Formula  System  Method  Remark  QTAIM charge of the reacting F atom in the transition state [e]  QTAIM charge of the reacting Si atom in the transition state [e]  QTAIM charge of the reacting Cl atom in the transition state [e]
fluorinated hexagonal wurtzite (P6_3mc) ZnO(10$\bar{1}$0) with 11.9 F/nm²  ligand transfer F* + SiCl(CH3)3 → Cl* + SiF(CH3)3, which hands Cl to a top Zn atom (originally bonded to 4 F and 1 O), surface area of 1.34 nm² per cell  r²SCAN+rVV10  the surface is metastable, as it has a lower form  -0.84  2.92  -0.65